Calculated properties

sulvanite-type Cu3TaTe4 by r2SCAN with spin-orbit coupling => fraction of the CBM spin texture along a single axis (r2SCAN) 50 %, overall single-axis fraction of the CBM spin texture (r2SCAN) 33 %, r2SCAN VBM valley splitting 0.000 meV
ZrPdSn (space group F-43m) by r2SCAN with spin-orbit coupling => fraction of the CBM spin texture along a single axis (r2SCAN) 50 %, overall single-axis fraction of the CBM spin texture (r2SCAN) 33 %, r2SCAN VBM valley splitting 0.000 meV